Computed values

## MoWS<sub>2</sub>Se<sub>2</sub> (Cm), 2D sheet, 2-layer-thick film
LDA (VWN) results
average electron effective mass: 0.47 m_0